FSG (SiOF) with 7 at.% F (modeled as Si36F8O68), reaction Si-F + HF → Si-F + HF of one molecule with one Si-F bond, lowest value found among bonds of this type
functional: rev-vdW-DF2 on r²SCAN+rVV10 geometries
remark: the same calculation in r2SCAN+rVV10 missed its lab check on reaction energies; the glass is a bond-switching model; an exchange, so it measures only a rearrangement of the glass
energy change on reaction (starting from the free gas and the empty glass, by-product lost to the gas phase, negative if energetically favoured): 0.00 eV

gaseous TeHF⁻, doublet, anion of: fluorohydridotellurium
functional: ωB97X-D3(BJ)
r(Te-H): 1.653 Å
r(Te-F): 2.287 Å
∠F–Te–H: 80 degrees

gas-phase dissociation AlMe(vinyl) → Al(vinyl) + CH3
functional: r²SCAN-D4//ωB97X-D3(BJ)
remark: not checked against measurements
0 K bond dissociation energy: 1.99 eV

CH3CH2NHCH3* → CH3CHNHCH3* + H* on Ru(10-15)
functional: rev-vdW-DF2
remark: not checked against measurements
reaction energy with each species adsorbed separately: -0.42 eV

gaseous CoO2⁻, quintet, anion of: cobalt dioxide
functional: PBE0-D3(BJ)//ωB97X-D3(BJ)
remark: the singlet is spin-contaminated, so the true gap may differ much
E(singlet) − E(quintet): 0.51 eV

amorphous HfO2 (6.7 F nm⁻²), reaction HfBr3* + F* + HBr(g) → HfBr4* + HF(g) at a top Hf atom (originally bonded to 5 F and 1 O), 1.19 nm² supercell
functional: rev-vdW-DF2//r²SCAN+rVV10
remark: not checked against measurements; a state may be metastable; one patch of a glass that a learned potential made; the surface is metastable, as it has a lower form
ΔE_uptake of the ligand: 0.21 eV

a-InGaZnO4 model prepared by cooling at 270 K/ps, Zn atom (bonded to 5 O; 3.74 Å from the defect) at interstitial H (charge -1; as a hydroxyl; nearest metals Zn at 2.6 Å, In at 2.6 Å, In at 2.7 Å, Ga at 3.0 Å and In at 3.4 Å)
functional: DFT (r2SCAN)
remark: not checked against measurements; a learned potential made the glass; metals trap two of the electrons, and in HSE06 such forms are almost never as stable as charge +1; without the cell's charged background, about 0.2 eV higher per unit of positive charge; with the core hole its sign may differ
initial-state Zn 1s core-level binding energy shift relative to the Zn average in the defect-free film: 0.01 eV
initial-state chemical shift of the Zn 1s XPS binding energy from the same atom's defect-free value: 0.20 eV

isolated neutral Nb–Ag atom pair, lowest state found, head-on (180° c.m. scattering), c.m. energies
functional: scalar-relativistic Hartree-Fock
remark: not checked against measurements
minimum internuclear distance at a collision energy of 1000 eV: 0.690 Å
minimum internuclear distance at a collision energy of 3000 eV: 0.4881 Å

gaseous InCl2Br, name: bromodichloroindium
functional: CCSD(T)//ωB97X-D3(BJ)
remark: not checked against measurements
vertical ionization potential: 11.20 eV
AIE: 10.70 eV
VEA: 1.16 eV
EA_adiab: 2.41 eV
vertical electron detachment energy of the anion: 3.43 eV

monoclinic Ga2O3, P_O center, threefold-coordinated O site with two tetrahedral Ga neighbors, +1 charge state, P displaced off-site, free-carrier scattering neglected, defect concentration 1×10²⁰ cm⁻³, directionally averaged
functional: PBEsol (partly with r²SCAN force constants) + T-matrix and Boltzmann transport
remark: the same calculation in r2SCAN missed its lab check on dopants that give free carriers; the defect's scattering is probably a little low
lattice thermal conductivity κL at room temperature including only the force-constant perturbation of the defect: 13.6 W/m·K

amorphous In-Zn mixed oxide with a molar In-to-Zn ratio of 1:3, O atom (bonded to 4 Zn; 3.19 Å from the defect) at interstitial H (charge -1; as a hydroxyl; nearest metals Zn at 2.2 Å, In at 2.4 Å, Zn at 2.5 Å, In at 2.6 Å and Zn at 2.6 Å)
functional: DFT (r2SCAN)
remark: such values missed their lab check; a learned potential made the glass; it may ionize in a larger cell; metals trap two of the electrons, and in HSE06 such forms are almost never as stable as charge +1; includes a lasting rearrangement of the glass
¹⁷O quadrupole coupling constant (C_Q): 3.91 MHz
quadrupolar asymmetry parameter ηQ: 0.48

SiC (space group P6_3mc, hexagonal), 4H, compression ∥ [0001], uniaxial stress condition
functional: DFT (r2SCAN)
remark: on a k-mesh that may miss the band edges
calculated bandgap under a compressive strain of 0%: 2.61 eV
calculated bandgap under a compressive strain of 0.8%: 2.63 eV
calculated bandgap under a compressive strain of 2%: 2.58 eV
calculated bandgap under a compressive strain of 4%: 2.29 eV
calculated bandgap under a compressive strain of 6%: 1.96 eV
calculated bandgap under a compressive strain of 8%: 1.61 eV

the reaction SiFCH3* → CH3* + SiF* on W(110)
functional: RPBE//rev-vdW-DF2
reaction barrier measured from the adsorbed reactant: 0.40 eV

amorphous In-Ga oxide (In:Ga = 1:1), O atom (neighbours Ga at 1.83 Å (which has 4 O), In at 2.14 Å (4 O), In at 2.17 Å (6 O); 2.18 Å from the defect) at an O vacancy (charge +2; the missing O was bonded to 1 In and 2 Ga; nearest metals Ga at 2.3 Å, Ga at 2.3 Å, Ga at 2.6 Å, Ga at 2.8 Å and In at 3.1 Å), 1 eV broadening, energy scale calibrated to ZnO's measured peak
functional: LAK with a full core hole on r²SCAN geometries
remark: such values missed their lab check; a learned potential made the glass
E_onset (O K-edge, σ = 0.25 Mb): 531.92 eV
E_centroid (O K-edge XAS, 528–548 eV): 538.17 eV
O K-edge XAS peak position (1st of 4 peaks): 533.3 eV
O K-edge absorption peak energy (2nd of 4 peaks): 537.2 eV
O K-edge XANES peak position (peak 3 of 4): 539.4 eV
O K-edge XANES peak energy (peak 4 of 4): 543.7 eV

AB-type thermal ALD of Mo on the Mo(110) surface with A = MoCl5 and B = AlH3(N(CH3)3), doses: 10 Pa for 2 s then 100 Pa for 10 s, with 5 s purges
functional: a mean-field microkinetic model on RPBE//rev-vdW-DF2 (worse than guessing on published processes)
remark: this model missed its lab check; some by-products' volatility is assumed; saturation is unsure, as dense layers rebuild the surface; the cycles deposit an excess of the co-reactant's metal, off the film's composition; the co-reactant alone keeps depositing its own metal
net areal density of Mo atoms added per cycle at 200 °C: 21 atoms/nm²

amorphous Si3N4 with 4.3 NH2 and 4.3 NH per nm², reaction N-H* + Hf(NMe2)4 → N-Hf(NMe2)3* + HNMe2 (first ligand exchange), 1.16 nm² supercell
functional: RPBE//r²SCAN+rVV10
remark: not checked against measurements; its edge-sharing tetrahedra may be unusually reactive; one patch of a glass that a learned potential made
reaction energy ΔE, separated reactants → separated products: 0.30 eV
pre-desorption reaction energy, from separated reactants to adsorbed products: 1.03 eV
energy required to desorb the gaseous product: -0.72 eV

amorphous SiO2 with 4.1 OH per nm², reaction [C4H7O2]* + Ru(EtCp)2 → EtCp* + [C4H7O2]Ru(EtCp) (Ru(EtCp)2 = bis(ethylcyclopentadienyl)ruthenium) at a full inhibitor layer of butanoic acid (bound by nPrCOOH + OH* → C4H7O2* + H2O; 3.4 per nm²), less one molecule per cell,, 1.45 nm² cell
functional: optB88-vdW//r²SCAN+rVV10
remark: not checked against measurements; one patch of a glass that a learned potential made; the slab has a lower form
energy of the adsorbed products relative to the separated reactants: 1.47 eV
overall reaction energy, separated reactants to separated products: 2.52 eV

amorphous In-Ga-Zn-O (In:Ga:Zn = 3:1:2), O atom (bonded to 1 In, 1 Ga and 2 Zn; 3.91 Å from the defect) at an O vacancy (charge 0; the missing O was bonded to 2 In, 1 Ga and 1 Zn; nearest metals Ga at 1.5 Å, In at 1.9 Å, Zn at 2.0 Å, In at 2.6 Å and Ga at 3.0 Å)
functional: DFT (r2SCAN)
remark: not checked against measurements; a learned potential made the glass; with the core hole its sign may differ
initial-state O 1s core-level binding energy shift relative to the O average in the defect-free film: 0.43 eV
initial-state chemical shift of the O 1s XPS binding energy from the same atom's defect-free value: 0.06 eV

aqueous-phase scission of the indium–antimony bond in InCl2(H2O)-SbH2 (a molecular model for InSb) by HF, 3 added explicit waters, c(etchant) = 1 mol/L, via initial addition of the new group to the metal
functional: LC-ωPBE-D3(BJ)/SMD//B3LYP-D4
remark: this method missed its lab check; the metal has fewer neighbors than in many solids, so may react far more easily than its film; the metal may hold too few waters; ωB97M-V's barriers on metals are below measured ones
effective activation Gibbs energy at 25 °C (maximum rise above the lowest preceding minimum, reactants included): 81.7 kJ/mol
log10 of the Eyring rate constant per bond (s⁻¹) at 25 °C and 1 M etchant: -1.5

one Ni atom on free-standing pristine monolayer 1H-WSe2, at 2% biaxial tension
functional: HSE06+rVV10 on r²SCAN+rVV10 geometries
remark: the same calculation in r2SCAN+rVV10 missed its lab check
E_bind at the most favourable binding site, free-atom reference, positive when bound: 2.09 eV
ΔETS for atom permeation, referenced to the gas-phase atom: -1.03 eV

an isolated pair of neutral N and Cr atoms, lowest electronic state found, classical scattering by the repulsive part of the potential, by centre-of-mass energy
functional: scalar-relativistic ωB97M-V
remark: not checked against measurements
momentum-transfer cross section at 100 eV: 1.87 Å²
momentum-transfer cross section at 300 eV: 1.13 Å²
momentum-transfer cross section at 1000 eV: 0.535 Å²
momentum-transfer cross section at 3000 eV: 0.219 Å²

amorphous Al2O3 (7.2 F nm⁻²), reaction Al(Me2amd)2* + F* + H(Me2amd)(g) → Al(Me2amd)3* + HF(g) (Me2amd = N,N'-dimethylacetamidinate) at a top Al atom (originally bonded to 2 O and 2 F), 1.11 nm² supercell
functional: HSE06-D3(BJ)//r²SCAN+rVV10
remark: not checked against measurements; crowded by its periodic images; one patch of a glass that a learned potential made; the surface is metastable, as it has a lower form
ΔE_uptake of the ligand: 0.68 eV

gaseous MoOF, 10 Pa in N2 carrier gas at 100 Pa
functional: unimolecular rate theory on ωB97M(2)//PBE0-D3(BJ)
remark: the same calculation in ωB97M-V missed its lab check on main-group rates
log k upper limit (base 10, k in s⁻¹) for total one-step unimolecular decomposition at 100 °C: -72.1
log k upper limit (base 10, k in s⁻¹) for total one-step unimolecular decomposition at 200 °C: -54.8
log k upper limit (base 10, k in s⁻¹) for total one-step unimolecular decomposition at 300 °C: -43.6
log k upper limit (base 10, k in s⁻¹) for total one-step unimolecular decomposition at 400 °C: -35.7

planar-constrained hexagonal h-Al0.67Sc0.33N with 16.7% of the cations replaced by La, wz (0001) in-plane lattice, ε∥ = -3%, 1 SQS, Al24Sc16La8N48
functional: r²SCAN+rVV10
remark: not checked against measurements
a-axis lattice constant: 3.314 Å
lattice constant c: 5.349 Å